First-principles data

formula, symmetry, system, theory, remark, result
the reaction MoH* + H* → Mo* + H2* on Si-terminated Mo3Si(110), -, -, r²SCAN+rVV10//rev-vdW-DF2, "the same calculation in rev-vdW-DF2 missed its lab check; the saddle is only one stage's, and another may be higher; DFT didn't follow the whole path", activation energy relative to the separately adsorbed reactants 1.01 eV
dissociation of adsorbed SiH3SiH2SiH2 into adsorbed SiH2SiH2 and SiH3 on Si-terminated ZrSi2(021) (lattice parameters c < a < b), -, -, r²SCAN+rVV10//rev-vdW-DF2, the same calculation in rev-vdW-DF2 missed its lab check, activation barrier relative to the adsorbed reactant 0.53 eV
"amorphous HfO2 bearing 6.7 OH per nm², with adsorbed HCOOH", -, "coverage 0.84 per nm², reacted: split into CHO2 (on Hf) and H (on O), 1 O-H bond opened", r²SCAN+rVV10, "not checked against measurements; one small patch, and a learned potential made the glass; other products may be lower", adsorption energy of the reacted state relative to the gas-phase molecule (negative if exothermic) -1.41 eV
the reaction SiCl2F* → SiCl2* + F* on Ni-terminated δ-Ni2Si(100) (axes b < a < c), -, -, rev-vdW-DF2, -, "r(F···Si) of the scissile bond in the transition structure 2.26 angstrom; ν_imag of the transition state (magnitude, slab frozen) 172 1/cm; transition-state net Bader charge of the adsorbate -0.60 e; ZPE(TS) − ZPE(reactant state) -0.03 eV"
one Br atom filling a single Ni vacancy 0.2 Å beneath the Al/Ni-terminated (110) facet of NiAl, -, Br relaxes off the site, r²SCAN+rVV10 on rescaled rev-vdW-DF2 geometries, the same calculation in rev-vdW-DF2 missed its lab check on pure metals, "formation energy of substitutional Br on the Ni site, with μ_Br from gas-phase HBr − ½ H2 and μ_Ni from ferromagnetic bulk Ni -0.66 eV; segregation energy E_seg with respect to the same type of site at a depth of 4.2 Å (negative if this site is favoured) -6.12 eV"
InGaZnO4 (IGZO), #10, "(O_i–Si_Ga) defect complex, Ga and Zn ordered in rows, charge -1, on the O site with 2 Ga at 1.89 to 1.90 Å and 2 Zn at 1.99 to 2.34 Å, atom: Si with 5 O at 1.66 to 1.87 Å, part of the defect", PBEsol ΔSCF on r²SCAN geometries, such values missed their lab check; the frozen core may make Si's shifts 10 to 20% too large, Si 2p core-level shift with respect to Si_Ga in the +1 charge state -1.26 eV
decomposition of surface-bound CH2NH2 to surface-bound CHNH2 and hydrogen adatom on Ru(10-11), -, -, harmonic transition-state theory on rev-vdW-DF2, this method missed its lab check on barriers, log10 k_fwd (s⁻¹) at 200 °C 10.5; log10 k_fwd (s⁻¹) at 300 °C 10.9; log10 k_fwd (s⁻¹) at 400 °C 11.3; base-10 logarithm of the per-site reverse rate constant in s⁻¹ at 300 °C and unit coverages 7.1
beta-Si3N4, P63/m, "C on Si's site next to O on N's site, charge -2, spin 1/2, on the N site with 3 Si at a mean 1.74 Å, about C1 symmetry, nucleus: C with 2 N at 1.45 to 1.46 Å and 1 Si at 1.95 Å, part of the defect and with the most spin", DD-PBE0 on HSE06 geometries, -, isotropic ¹³C hyperfine coupling constant 176 MHz; ¹³C anisotropic hyperfine parameter b (A∥ = a + 2b) 77.0 MHz; net spin within the atom's Voronoi cell 0.700 electrons
Ga DB (As_2O back-bonded) near Al2O3/In0.5Ga0.5As(001) with cation termination, -, "0.5 Å into the In0.5Ga0.5As from interface 2, the lower cation-terminated (001) face of In0.5Ga0.5As against Al2O3, total charge 0, reaction: Ga-H → H in one of that atom's back bonds", DFT (r2SCAN), one path at one site in one model; the bonds that change differ from those named; only H's modes are counted; not checked against measurements, "change in forward barrier height due to zero-point energy, for hydrogen -0.058 eV; ZPE correction to the forward barrier (D) -0.041 eV; ZPE correction to the reverse activation energy (H) -0.062 eV; ZPVE correction to the reverse reaction barrier with D -0.044 eV; reaction-energy shift from zero-point motion for ¹H 0.004 eV; reaction ZPE change, products minus reactants, with D 0.003 eV"
displacement of 3 H2O from [Pb(H2O)6]²⁺(aq) by H3SiO4⁻(aq) to form [Pb(H3SiO4)(H2O)3]⁺(aq), -, "ligand, in any protonation state: silicate", ωB97M-V/SMD//B3LYP-D4 with no outer waters, this method missed its lab check; the method's mean absolute error on like measurements is 8.1 log units, log10 of the association constant at 25 °C 12.2; ΔG°_rxn(25 °C) -69.9 kJ mol⁻¹
TiN, Fm-3m, "dissolved Mo, rich limits set by the pure elements or spontaneous vacancies, ignoring other compounds", optB86b-vdW on r²SCAN geometries, not checked against measurements, "activation energy for interstitial diffusion at equilibrium under Ti-rich conditions, referenced to the most stable site 9.51 eV; activation energy for interstitial diffusion at equilibrium under N-rich conditions, referenced to the most stable site 12.02 eV"
pair of neutral Ar and As atoms in vacuum, -, "lowest electronic state found, head-on collision, by centre-of-mass energy", scalar-relativistic CCSD(T), not checked against measurements, distance of closest approach at 1 eV 2.537 angstrom; distance of closest approach at 3 eV 2.051 angstrom; distance of closest approach at 10 eV 1.618 angstrom; distance of closest approach at 30 eV 1.325 angstrom; distance of closest approach at 100 eV 1.024 angstrom; distance of closest approach at 300 eV 0.751 angstrom
diffusion of the Ti self-interstitial along the coincidence interface of C54 TiSi2(001) with two sheets of graphene, -, "matched at 1:4 surface cells, rotated by 0.1°, graphene strained by -2.8% and -3.4%, with a the shortest axis and c the longest", r²SCAN+rVV10, "the same calculation in r2SCAN missed its lab check; an idealized interface; the defect's lowest form includes an antisite, and might come apart; a path might leave an antisite behind", "lowest-direction migration energy relative to bulk 1.42 eV; migration barrier in the easiest direction minus the bulk's, plus the segregation energy -2.21 eV"
gaseous MoHF4, -, name: tetrafluorohydridomolybdenum, ωB97M-V//ωB97X-D3(BJ), not checked against measurements, vertical ionization energy 10.42 eV; vertical EA 2.16 eV; EA_ad 3.21 eV; vertical electron detachment energy of the anion 3.84 eV
Al2Ti, #65, "Ti_i center, in an open site, not as a dumbbell, lowest such form found, with the a axis shorter than b", RPBE + dilute-defect thermodynamics with r²SCAN vibrations, not checked against measurements, "lg cd at thermal equilibrium, 400 °C, stoichiometric material, cd per lattice site -27.2; base-10 logarithm of the equilibrium number of defects per lattice site at 400 °C in off-stoichiometric material with 0.2 at.% excess aluminum -30.6; base-10 logarithm of the equilibrium number of defects per lattice site at 400 °C in off-stoichiometric material with 0.2 at.% excess titanium -23.8"
gaseous BN, -, name: boron mononitride, ωB97M-V//ωB97X-D3(BJ), "the singlet is spin-contaminated, so the true gap is probably about twice this", S–T gap E_singlet − E_triplet (without ZPVE) 0.21 eV
the gas-phase dissociative ionization e⁻ + MoCl3(OiPr) → MoCl2(OiPr)⁺ + Cl + 2 e⁻, -, -, r²SCAN-D4//ωB97X-D3(BJ), not checked against measurements, "Eth (thermochemical, 0 K) 11.19 eV"
amorphous In-Zn-O with In:Zn = 1:1, -, "O atom (bonded to 2 In and 2 Zn at 1.98 to 2.16 Å), defect-free, quenched sample 2", DFT (r2SCAN), such values missed their lab check; a learned potential made the glass, C_Q(¹⁷O) 1.70 MHz; EFG asymmetry parameter η 0.60
SiC, P63mc, "recoiling C atom, 4H polytype, on one of the polytype's inequivalent sites, bonded to 4 Si, 192-atom cell at 0 K, kicked along [0.59 -1 0.41 -0.04], 34° from pointing at a bonded neighbour, on a line that passes 0.4 Å from the C atom 3.0 Å ahead, one trajectory after a recoil of 29.7 eV", DFT (r2SCAN), not checked against measurements, maximum potential energy along the trajectory relative to the perfect crystal 25.54 eV
monoclinic P21/c HfO2 with 12.5% cation-site Y doping and 3.12% of O sites vacant for charge compensation, -, "clamped to the polar phase's (001) plane at 0% biaxial strain, in its own lowest orientation, one quasi-random Hf28Y4O62 cell", DFT (PBEsol), not checked against measurements, shortest axis of the pseudocubic unit cell 5.055 angstrom; intermediate pseudo-cubic cell parameter 5.239 angstrom; longest pseudocubic lattice parameter 5.300 angstrom
silicon-I, -, "(Bi_Si–B_Si) defect complex, charge 0, C3v symmetry", PBEsol at r²SCAN's lattice, -, "mean bond length d_B–Si from the defect B to its 3 nearest Si atoms (64-atom host supercell, 1×1×1 k-mesh) 2.058 angstrom"
cubic diamond (carbon), -, "Ce_C center, charge +2", hybrid DFT (HSE06), "from a small supercell, whose images affect the defect strongly", shortest Ce–C interatomic distance 1.84 angstrom; Ce–C stretching force constant for the nearest C atom 30.3 eV/Å²; Ce–C distance (2nd to 4th nearest C atoms) 1.99 angstrom; bond-stretching force constant between cerium and each of its 2nd to 4th closest carbon atoms 23.8 eV/Å²
peroxide defect formed by hole self-trapping (charge state +2) in a-Ga2O3, -, "on atoms within a few Å of an O site at the top of the valence band, originally bonded to Ga at 1.76 Å, Ga at 1.83 Å", hybrid DFT (HSE06), "a learned potential made the glass; not checked against measurements, and a related check on crystals missed; one site in one model", trap depth Ec − Et (2+/0) 2.21 eV; trap level Et − Ev (2+/0) 1.22 eV
clean Cu(111) surface, -, "RuO4 adsorbed on a full inhibitor layer of butylphosphonic acid (bound by BuPO3H2 → PC4H10O3* + ½ H2; 5.4 per nm²), less one molecule per cell,, 1.48 nm² cell", transition-state theory on r²SCAN+rVV10, "not checked against measurements; it binds more strongly between the inhibitors; the adsorbed precursor is ionized, so this holds only at about one per cell; the reference layer relaxed to a lower form; with estimated vibrations", molecular desorption activation energy from the local Arrhenius slope at 250 °C 0.76 eV; log10(ν_des / s⁻¹) for desorption of the intact molecule at 250 °C 15.4; log10(k_des/s⁻¹) for molecular desorption at 150 °C 6.3; log10(k_des/s⁻¹) for molecular desorption at 250 °C 8.0; log10(k_des/s⁻¹) for molecular desorption at 350 °C 9.2